Simulation summary

We ran r2SCAN + T-matrix on the H_i defect in magnesia (MgO) (charge state -1) (remark: not checked against measurements; the defect's scattering is probably a little low; a charged defect's resonance can depend on the cell's size) and found that its lowest resonant phonon-scattering frequency (sharp or broad, from the scattering phase shifts) is 6.5 THz.